Simulation summary

a single Nb adatom at a B step (with a triangular microfacet) of Pd(111); transition-state theory on r2SCAN+rVV10 with PBEsol's prefactor (remark: this method missed its lab check on barriers; the adatom is metastable, as it's lower once it enters or rearranges the surface; the slab's magnetism may be an artefact; only a scale, as the barrier is under 3 kT); terrace hopping rate per path at 25 °C: 1.1e+12 s⁻¹; terrace hopping rate per path at 100 °C: 1.4e+12 s⁻¹; terrace hopping rate per path at 250 °C: 1.9e+12 s⁻¹; terrace hopping rate per path at 400 °C: 2.2e+12 s⁻¹